Calculated properties

* Sc4RuZn in P4/mmm: SevenNet-0 (machine-learned potential) (remark: doubtful: it relaxed to a cell whose proportions differ from the given one's by over 8%) heat of formation -0.35 eV/atom
* Au2Pd5Te in I4/mmm, no. 139: PET-OMAD-S (machine-learned potential) heat of formation -0.17 eV/atom